DFT results

Calculations on Fe at an interstitial site in diamond (C) with DD-RSH-CAM yield a nearest-neighbour distance dNN of Fe (neighbour: C), charge +2 of 1.73 angstrom, a nearest-neighbour distance dNN of Fe (neighbour: C), charge +1 of 1.70 angstrom, a nearest-neighbour distance dNN of Fe (neighbour: C), charge 0 of 1.71 angstrom, a nearest-neighbour distance dNN of Fe (neighbour: C), charge -1 of 1.69 angstrom and a nearest-neighbour distance dNN of Fe (neighbour: C), charge -2 of 1.66 angstrom.